## InGaZnO4 (amorphous, surface OH: 6.9 nm⁻²), band of the Mo-Cl stretch of Cl bonded to Mo (mixed with the In-O stretch of OH bonded to Ga and In; one mode per cell) at the reacting site before the step O-H* + O-MoO2Cl* → (O)2MoO2* + HCl (earlier: MoO2Cl2 binds at O-H and loses Cl as HCl), 1.2 nm² cell
DFT (PBEsol) results
remark: not checked against measurements; one small patch, and a learned potential made the glass; less sure, as it couples to atoms that were held
infrared intensity (per cell, field normal to the surface): 2.9 km/mol